Simulation summary

Crystal  Space group  System  Functional  Remark  Result
wurtzite aluminium nitride  P6_3mc  P-for-N substitution (PN), net spin 0 μB at charge +4 and 1 μB at charge +3  HISS  it has rearranged away from the named sites; the same atoms are lower as another defect; a lower electronic state was found; an unsure charge correction; such values missed their lab check  relaxation energy in charge state +4, from the equilibrium geometry of charge state +3 1.63 eV; relaxation energy in charge state +3, from the equilibrium geometry of charge state +4 2.84 eV
carbon (C)  Fd-3m  Mg–Ge defect pair (MgC–GeC), net spin 1 μB at charge -1 and 0 μB at charge -2  DD-r²SCAN  it has rearranged away from the named sites; the pair isn't bound at some charges; such values missed their lab check  relaxation energy in charge state -1, from the equilibrium geometry of charge state -2 0.38 eV; HR factor, q = -1, starting at the q = -2 geometry 6.0; ħΩ (charge -1, -1/-2 configuration coordinate) 63 meV; relaxation energy in charge state -2, from the equilibrium geometry of charge state -1 0.44 eV; HR factor, q = -2, starting at the q = -1 geometry 6.5; ħΩ (charge -2, -1/-2 configuration coordinate) 67 meV